Calculated properties

[BEEF-vdW] Ta4NbMo3 (Pmmm), neutral He interstitial, 32-atom cell, from the pure elements (remark: doubtful: it includes the strain energy of another functional's geometry): E_form = 4.22 eV
[hybrid DFT (HSE06)] RhPdCuAl (F-43m), neutral Pd-on-Cu antisite (PdCu), 32-atom cell, from the pure elements (remark: doubtful: it includes the strain energy of another functional's geometry): E_form = 0.76 eV
[DFT (r2SCAN)] InAl5N3As3 (Cm), neutral Al-on-As antisite (AlAs) (site 2 of 3), 36-atom cell, from the pure elements: E_form = 2.94 eV
[MACE-MPA-0+D3(BJ) (machine-learned potential)] Ga7AlP8 (Cm), neutral P vacancy (site 1 of 8), 32-atom cell, from the pure elements: E_form = 2.12 eV
[PET-MAD-S 1.6 (machine-learned potential)] Rh3Al4 (R-3m), neutral Rh vacancy (VRh) (11-fold site), 28-atom cell, Rh-rich (remark: doubtful: the cell isn't fully relaxed): E_form = 2.55 eV
[SOGGA11] BaSr2Cu (R3m), neutral Sr-on-Ba antisite (SrBa), 28-atom cell, from the pure elements (remark: doubtful: it includes the strain energy of another functional's geometry): E_form = -0.10 eV
[r²SCAN+rVV10] Sr2Sb2O2S3 (C2/m), neutral native Sb interstitial (Sb_i), 27-atom cell, from the pure elements: E_form = 3.45 eV
[r²SCAN+SOC] Cd2Zn5Te7 (R3m), neutral Te vacancy (VTe) (site 2 of 7), 42-atom cell, from the pure elements (remark: doubtful: it includes the strain energy of another functional's geometry): E_form = 3.29 eV
[DFT (r2SCAN)] Ba3Au2In7 (C2/m), neutral B at an interstitial site (B_i), 36-atom cell, from the pure elements (remark: doubtful: it includes the strain energy of another functional's geometry): E_form = 2.49 eV
[PET-OMat-S+D3(BJ) (machine-learned potential)] In3Ga4AlAs8 (Cm), neutral In vacancy (VIn) (site 2 of 3), 32-atom cell, from the pure elements: E_form = 2.81 eV
[MACE-MPA-0+D3(BJ) (machine-learned potential)] In4Ga4Se7Te (P1), neutral Ga vacancy (VGa) (site 2 of 4), 32-atom cell, from the pure elements: E_form = 2.04 eV
[PET-OMAD-S (machine-learned potential)] HfZr2TiN4 (P3m1), neutral N vacancy (VN) (next to 3 Hf and 3 Zr), 32-atom cell, from the pure elements: E_form = 3.44 eV
[hybrid DFT (HSE06)] Ti2Nb8Ge3Si3 (P1), neutral H interstitial, 32-atom cell, from the pure elements (remark: doubtful: it includes the strain energy of another functional's geometry): E_form = -0.36 eV
[DFT-PBEsol] BaCuSn (P-6m2), neutral native Sn interstitial (Sn_i), 24-atom cell, from the pure elements: E_form = -0.15 eV
[r²SCAN+SOC] Y3N2 (R-3m), neutral C at an interstitial site (C_i), 35-atom cell, N-rich: E_form = -1.01 eV
[MS0] V2W (Fd-3m), neutral vanadium vacancy (Vac_V), 24-atom cell, W-rich: E_form = 2.67 eV
[hybrid DFT (HSE06)] InGaAlSb3 (P3m1), neutral In vacancy (site 2 of 2), 36-atom cell, from the pure elements (remark: doubtful: it includes the strain energy of another functional's geometry): E_form = 2.73 eV
[DFT (r2SCAN)] CsAgO (I4/mmm), neutral Cu at an interstitial site (Cu_i), 36-atom cell, from the pure elements: E_form = 1.02 eV
[DFT-PBEsol] BaCu2Sb2 (P4/nmm), neutral Ba vacancy (VBa), 30-atom cell, from the pure elements: E_form = 3.85 eV
[PET-MAD-S 1.6 (machine-learned potential)] Hf2TaNb3N6 (P3m1), neutral N vacancy (site 3 of 6), 48-atom cell, from the pure elements: E_form = 2.81 eV
[optPBE-vdW] Na4FeO3 (Cc), neutral O vacancy (site 1 of 3), 32-atom cell, from the pure elements (remark: doubtful: it includes the strain energy of another functional's geometry): E_form = 4.94 eV
[hybrid DFT (HSE06)] SnSi2 (Pm), neutral Si vacancy (VSi) (site 3 of 8), 24-atom cell, Sn-rich (remark: doubtful: it includes the strain energy of another functional's geometry): E_form = 2.39 eV
[DFT (r2SCAN)] HfPt9Zn2 (P4/mmm), neutral B interstitial, 24-atom cell, from the pure elements: E_form = -0.16 eV
[DFT (LDA)] CoC4N2H4Cl2, neutral N-on-C antisite (NC) in a sheet, 26-atom cell, from the pure elements (remark: doubtful: it includes the strain energy of another functional's geometry): E_form = -0.14 eV
[PET-OMat-S (machine-learned potential)] CsKZnSn (Amm2), neutral Cs-on-K antisite (CsK), 32-atom cell, from the pure elements: E_form = -0.06 eV
[r²SCAN+SOC] CaRhAl11 (P-1), neutral native Al interstitial (Al_i), 26-atom cell, from the pure elements (remark: doubtful: it includes the strain energy of another functional's geometry): E_form = 2.65 eV
[MACE-MPA-0+D3(BJ) (machine-learned potential)] Na2MgZrSe4 (P2/m), neutral Mg interstitial, 32-atom cell, from the pure elements: E_form = 0.63 eV
[MACE-MPA-0 (machine-learned potential)] KBiSSe (R3m), neutral native Se interstitial (Se_i), 28-atom cell, from the pure elements: E_form = 1.32 eV
[vdW-DF3-opt1] Cs2KRhCl6 (Fm-3m), neutral Cs-on-K antisite, 40-atom cell, from the pure elements (remark: doubtful: it includes the strain energy of another functional's geometry): E_form = 0.34 eV
[r²SCAN+D3(BJ)] VTaO4 (P2/c), neutral vanadium vacancy (Vac_V), 24-atom cell, from the pure elements: E_form = 5.27 eV
[AM05] In9SnBi2 (P4/mmm), neutral In-on-Bi antisite (InBi), 24-atom cell, from the pure elements (remark: doubtful: it includes the strain energy of another functional's geometry): E_form = 0.08 eV
[hybrid DFT (HSE06)] HfTi2AlN (Cmcm), neutral Hf vacancy (VHf), 30-atom cell, from the pure elements (remark: doubtful: it includes the strain energy of another functional's geometry): E_form = 3.97 eV